{"compound": "wurtzite ZnO", "system": "point defect Au_Zn, total spin moment of 1 μB in the +2 charge state and 0 μB in the +1 charge state", "method": "HISS", "remark": "this method missed its lab check", "(+/2+) double donor level above the valence band [eV]": 0.43, "(+/2+) double donor level below the conduction band [eV]": 3.03}
{"compound": "wurtzite GaN", "space_group": "P63mc, hexagonal", "system": "Sc_Ga-N_i complex, charge +2, Cs symmetry, local vibrational mode: the highest of 3, mainly a stretch of N-N", "method": "DFT-r2SCAN", "fraction of the mode's kinetic energy localized on the defect's N atom": 0.50, "fractional contribution to the kinetic energy of the mode from one nitrogen atom located 1.18 Å from the defect nitrogen": 0.50, "angle between the c axis and the displacement of the defect N atom [deg]": 90}